Simulation summary

With PBE0-D3(BJ)/SMD//B3LYP-D4, we obtain for aqueous Si–N cleavage of the Si(OH)3-NHSiH3 cluster model of SiN_x with water as the reactant and NH3 as the promoter (associative attack at 1 molar etchant, with 3 more water molecules included explicitly) (remark: this method missed its lab check; the change with temperature is unreliable; ωB97M-V's Si-N barriers are far below those from measured etch rates) a base-10 logarithm of the per-bond Eyring rate in s⁻¹ at 80 °C and an etchant concentration of 1 mol L⁻¹ of 2.3.

With ωB97M-V//ωB97X-D3(BJ), we obtain for gaseous Ge(vinyl)3 (name: trivinylgermanium) a weight of Ge-centered 4p orbitals in the relaxed anion's excess-electron orbital of 54 %, a weight of C-centered 2p orbitals in the relaxed anion's excess-electron orbital of 20 %, a weight of Ge-centered 4s orbitals in the relaxed anion's excess-electron orbital of 18 %, a weight of H-centered 1s orbitals in the relaxed anion's excess-electron orbital of 4 % and a r.m.s. radius of the attached electron's orbital in the geometry-optimised anion of 2.1 Å.

Calculations on the ligand-dissociation step Ru(CH3C(CH)CHC(CH2)CH3)* ⟶ Ru* + CH3C(CH)CHC(CH2)CH3* at the Ru(0001) surface with r²SCAN+rVV10//rev-vdW-DF2 (remark: this method puts whole depositions too far uphill) yield a ΔE_r (each adsorbed species calculated separately) of -0.49 eV.

Calculations on the reaction Ti(CH3)CpCl2* + H* → TiCpCl2* + CH4* on Al-terminated γ-TiAl(110) with r²SCAN+rVV10//rev-vdW-DF2 (remark: the same calculation in rev-vdW-DF2 missed its lab check; the barrier may be far too high, as the path may not begin at the reactant's lowest pose; the slab's lower magnetic state isn't used) yield a transition-state energy relative to the separately adsorbed reactants of 1.59 eV.

Calculations on the reaction Ru(EtCp)* + H2 → RuH* + EtCpH on amorphous HfO2 at a coverage of 6.7 OH/nm² after conversion of one O-H* site to O-Ru(EtCp)* by Ru(EtCp)₂ with release of EtCpH (supercell area of 1.19 nm²) with rev-vdW-DF2//r²SCAN+rVV10 (remark: not checked against measurements; one patch of a glass that a learned potential made; other bonds change too) yield a net reaction energy with reactants and products at infinite separation of 2.39 eV.

With RPBE, we obtain for a single Zn adatom on a pseudomorphic Zn bilayer on the Cu(111) surface (remark: the same calculation in r2SCAN+rVV10 missed its lab check on metal adatoms; the added element's arrangement is assumed) an atomic adsorption energy with respect to the isolated atom (negative means binding) of -0.047 eV.

With HSE06 on r²SCAN geometries, we obtain for a Ga atom (bonded to 4 O; 3.00 Å from the defect) at interstitial H (charge -1; as H on metal; nearest metals Zn at 1.7 Å, In at 1.8 Å, Ga at 3.0 Å, Zn at 3.0 Å and Ga at 3.5 Å) in amorphous InGaZnO4 (cooled at 270 K/ps) (remark: such values missed their lab check; a learned potential made the glass; usually not the lowest form at this charge) a NQCC C_Q for Ga-71 of 12.6 MHz.

Calculations on Mn_i in wurtzite AlN in No. 186 with r²SCAN with HSE06 band edges (remark: a lower state may be missing; such peaks were too low in GaN) yield a free-to-bound emission peak (radiative electron capture, initial q = +2) of 2.40 eV.